Computed values

Crystal & Space group & System & Functional & Result \\
\hline
WOF3 & Cmcm & +1.6% (100) biaxial strain & MGGAC & calculated band-gap energy 0.00 eV \\
cobalt monoboride (CoB) & Pnma & strained +4.5% in shear between [001] and [010] & WC & DOS near E_F (about ±0.2 eV) 0.224 states/eV per atom \\